Formula	Case	Method	Remark	Result
SiO_ads → O_ads + Si_ads step on the Si-terminated CoSi2(111) surface	-	harmonic transition-state theory on optB88-vdW//rev-vdW-DF2	the same calculation in rev-vdW-DF2 missed its lab check on barriers	log10 of the forward rate constant in s⁻¹ (200 °C) 1.4; log10 of the forward rate constant in s⁻¹ (300 °C) 3.4; log10 of the forward rate constant in s⁻¹ (400 °C) 4.8; log10 of the backward rate constant in s⁻¹ (300 °C, per site at unit coverages) 10.1; log10 of the reaction probability per collision from the gas (300 °C) 0.0
dissociation of adsorbed CHCHO into adsorbed C2H2 and O on W(110)	-	harmonic transition-state theory on r2SCAN+rVV10//rev-vdW-DF2	the same calculation in rev-vdW-DF2 missed its lab check on barriers	log10 of the forward rate constant in s⁻¹ (200 °C) 11.1; log10 of the forward rate constant in s⁻¹ (300 °C) 11.5; log10 of the forward rate constant in s⁻¹ (400 °C) 11.7; log10 of the backward rate constant in s⁻¹ (300 °C, per site at unit coverages) -13.8
reaction Rh(acac)(cod)* + O* → Rh(CH3C(O)CHC(CH2)O)(cod)* + OH* on Rh(211)	acac: acetylacetonate, cod: 1,5-cyclooctadiene	harmonic transition-state theory on optB88-vdW//rev-vdW-DF2	the same calculation in rev-vdW-DF2 missed its lab check on barriers	log10 of the forward rate constant in s⁻¹ (200 °C, per site at unit coverages) 3.1; log10 of the forward rate constant in s⁻¹ (300 °C, per site at unit coverages) 4.7; log10 of the forward rate constant in s⁻¹ (400 °C, per site at unit coverages) 5.9; log10 of the backward rate constant in s⁻¹ (300 °C, per site at unit coverages) -4.6
cyclo[C(C(CH2)(CH3))CH(O)CHC(CH2)CHCH](ads) → cyclo[C(C(CH2)2)CH(O)CHC(CH2)CHCH](ads) + H(ads) on Ru(0001)	-	harmonic transition-state theory on optB88-vdW//rev-vdW-DF2	the same calculation in rev-vdW-DF2 missed its lab check on barriers	log10 of the forward rate constant in s⁻¹ (200 °C) 12.3; log10 of the forward rate constant in s⁻¹ (300 °C) 12.4; log10 of the forward rate constant in s⁻¹ (400 °C) 12.5; log10 of the backward rate constant in s⁻¹ (300 °C, per site at unit coverages) 6.6
the reaction Co(Me-amd)* → Co(CH3NC(CH3)NCH2)* + H* on Al/Co-terminated CoAl(110)	Me-amd: N,N'-dimethylacetamidinate	harmonic transition-state theory on optB88-vdW//rev-vdW-DF2	the same calculation in rev-vdW-DF2 missed its lab check on barriers	log10 of the forward rate constant in s⁻¹ (200 °C) 9.9; log10 of the forward rate constant in s⁻¹ (300 °C) 10.5; log10 of the forward rate constant in s⁻¹ (400 °C) 10.9
surface reaction Al(CH3)3Br* + ScBr2* ⟶ Al(CH3)2Br* + Sc(CH3)Br2* on the Al/Sc-terminated Al3Sc(111) slab	-	harmonic transition-state theory on rev-vdW-DF2	this method missed its lab check on barriers; an adsorbate has partly split; the saddle is only one stage's, and another may be higher; DFT didn't follow the whole path	log10 of the forward rate constant in s⁻¹ (200 °C, per site at unit coverages) 10.2; log10 of the forward rate constant in s⁻¹ (300 °C, per site at unit coverages) 10.6; log10 of the forward rate constant in s⁻¹ (400 °C, per site at unit coverages) 10.9
the reaction BHOC(CH3)(CHC(CH3)(O))* → acac* + BH* on Ir(111)	acac: acetylacetonate	harmonic transition-state theory on RPBE//rev-vdW-DF2	-	log10 of the forward rate constant in s⁻¹ (200 °C) 6.5; log10 of the forward rate constant in s⁻¹ (300 °C) 7.6; log10 of the forward rate constant in s⁻¹ (400 °C) 8.5; log10 of the backward rate constant in s⁻¹ (300 °C, per site at unit coverages) 6.9
reaction Mo(PhEt)2* + O* → Mo(cyclo[C(CHCH3)CHCHCHCHCH])(PhEt)* + OH* on Mo(111)	PhEt: ethylbenzene	harmonic transition-state theory on RPBE//rev-vdW-DF2	a lower minimum lies just before the saddle	log10 of the forward rate constant in s⁻¹ (200 °C, per site at unit coverages) 5.9; log10 of the forward rate constant in s⁻¹ (300 °C, per site at unit coverages) 6.9; log10 of the forward rate constant in s⁻¹ (400 °C, per site at unit coverages) 7.6